DFT results

Formula & Case & Functional & Remark & Oxygen K-edge photoabsorption cross section at peak 1 of 4 [Mb] & X-ray absorption cross-section σ at the 2nd of 4 O K-edge peaks [Mb] & O K-edge absorption cross section at the 3rd of 4 peaks [Mb] & σ$_{peak}$ (O K-edge, peak 4 of 4) [Mb] \\
\hline
a-InGaZnO$_4$ (cooling rate 270 K/ps) & O atom (neighbours Zn at 1.89 Å (which has 4 O), Zn at 1.90 Å (4 O), Zn at 1.99 Å (4 O), Zn at 2.10 Å (5 O)), defect-free, melt-quenched sample 6, broadened by 1 eV, energy scale aligned to the experimental peak of ZnO & r2SCAN with half a core hole & not checked against measurements; a learned potential made the glass & 0.79 & 1.09 & 1.13 & 0.62 \\